Computed values

formula & space group & case & method & remark & formation energy [eV atom⁻¹] & expt. \\
\hline
ordered NbAs$_{0.25}$P$_{0.75}$ & #5 & - & SevenNet-l3i5 (machine-learned potential) & - & -0.93 & - \\
TiNiTaCo$_{6}$Al$_{3}$ & #25 & - & LDA & doubtful: it includes the strain energy of another functional's geometry & -0.37 & - \\
GaAl$_{2}$B$_{2}$N$_{5}$ & #8 & - & WC & doubtful: it includes the strain energy of another functional's geometry & -0.95 & - \\
Ba-122 (barium iron arsenide) & - & - & MACE-MPA-0 (machine-learned potential) & - & -0.53 & - \\
alpha-copper indium selenide & - & - & GGA-PBE & - & -0.44 & formation enthalpy = -0.52 eV/atom \\
Bi3SbSe3Te3 & - & sheet & GGA-PBEsol & - & -0.22 & - \\
ordered Ga$_{0.8}$Al$_{0.2}$As$_{0.6}$Sb$_{0.4}$ & #8 & - & r²SCAN & doubtful: it includes the strain energy of another functional's geometry & -0.37 & - \\
Zr$_{4}$CuHg & #123 & - & GGA-PBE & - & -0.15 & - \\
BaCo$_{2}$AsPO$_{8}$ & #146 & - & GGA-PBE & - & -1.74 & - \\
silver gallate & #156 & - & revPBE & doubtful: it includes the strain energy of another functional's geometry & -0.83 & - \\
niobium(IV) selenide & #194 & - & PBE+D3(BJ) & - & -0.85 & - \\
ordered GaTe$_{0.25}$Se$_{0.75}$ & #8 & - & PET-OMat-S+D3(BJ) (machine-learned potential) & - & -0.48 & - \\
ordered BiSbSe$_{0.5}$Te$_{2.5}$ & #8 & isolated sheet, 1 monolayer & r²SCAN+rVV10+SOC & doubtful: it includes the strain energy of another functional's geometry & -0.12 & - \\
ordered KTa$_{0.5}$Nb$_{0.5}$O$_{3}$ & #160 & - & GGA-PBE & - & -2.62 & - \\
Mn$_{2}$FeCo$_{5}$ & #139 & - & MACE-MPA-0 (machine-learned potential) & - & 0.02 & - \\
In$_{2}$Ga$_{2}$AsN$_{3}$ & #42 & - & GGA-PBE & - & -0.10 & - \\
Pa$_{2}$SO$_{3}$ & #224 & - & LDA & doubtful: it includes the strain energy of another functional's geometry & -2.99 & - \\
dizinc stannate & #55 & - & r²SCAN & doubtful: it includes the strain energy of another functional's geometry & -1.69 & - \\
Cs$_{3}$RbAu$_{7}$Sn$_{2}$ & #160 & - & r²SCAN & - & -0.42 & - \\
ordered CdSe$_{0.75}$S$_{0.25}$ & #215 & - & revPBE+D3(BJ) & - & -0.59 & - \\
ordered PbZr$_{0.5}$Ti$_{0.5}$O$_{3}$ & #38 & - & SevenNet-l3i5 (machine-learned potential) & - & -2.36 & - \\
ordered YSc$_{3}$Al$_{0.5}$Ga$_{0.5}$N$_{5}$ & #1 & - & r²SCAN & doubtful: it includes the strain energy of another functional's geometry & -1.79 & - \\
InGa$_{5}$P$_{3}$As$_{3}$ & #6 & - & MS2 & doubtful: it includes the strain energy of another functional's geometry & -0.34 & - \\
L12 TaIr$_{3}$ & - & - & GGA-PBE & - & -0.68 & - \\
In$_{4}$AlGaN$_{6}$ & #8 & - & r²SCAN+rVV10 & - & -0.46 & - \\
YScNb2O8 & P2 & - & SevenNet-0+D3(BJ) (machine-learned potential) & - & -3.11 & - \\
Nb$_{4}$Ag$_{3}$Al$_{6}$Si$_{3}$ & #25 & - & GGA-PBE & - & -0.21 & - \\
alpha-SnO & P4/nmm & - & r²SCAN+D3(BJ) & doubtful: it includes the strain energy of another functional's geometry & -1.46 & formation enthalpy = -285.8 kJ/mol (romarchite) \\
caesium iodide & #225 & - & SCAN & doubtful: it includes the strain energy of another functional's geometry & -1.87 & CsI (Pm-3m): formation enthalpy = -337 kJ/mol (298 K) \\
ordered Sc$_{0.75}$Al$_{0.25}$N & #11 & - & PET-OMat-S+D3(BJ) (machine-learned potential) & - & -1.89 & - \\
CdZn$_{5}$Se$_{5}$Te & #8 & - & GGA-PBEsol & - & -0.59 & - \\
Sc$_{2}$AlIn$_{3}$N$_{6}$ & #12 & - & LDA & - & -0.97 & - \\